DFT results

AlW₃ (space group No. 223) was studied in DFT (r2SCAN), where its volume equals 15 Å³ per atom.
Within DFT (r2SCAN), Al₁₀Li₉O₁₉ (space group No. 146) is found to have a volume of 8 Å³ per atom.